Simulation summary

FeNiPt2 (I4/mmm) | r²SCAN with spin-orbit coupling, self-consistent | magnetic anisotropy constant K (r²SCAN, self-consistent) 2.75 MJ/m³ | MAE per magnetic atom (r2SCAN, self-consistent) 0.464 meV
MnSiTa (Pnma, orthorhombic) | r²SCAN with spin-orbit coupling, self-consistent | magnetic anisotropy constant K (r²SCAN, self-consistent) 0.45 MJ/m³ | MAE per magnetic atom (r2SCAN, self-consistent) 0.116 meV
Fe₃MnW₂ (P6₃/mmc, hexagonal) | r²SCAN with spin-orbit coupling, self-consistent | magnetic anisotropy constant K (r²SCAN, self-consistent) -19.48 MJ/m³ | MAE per magnetic atom (r2SCAN, self-consistent) -2.289 meV
Br₇OsS (P1, triclinic) | r²SCAN with spin-orbit coupling, self-consistent | magnetic anisotropy constant K (r²SCAN, self-consistent) 8.44 MJ/m³ | MAE per magnetic atom (r2SCAN, self-consistent) 14.428 meV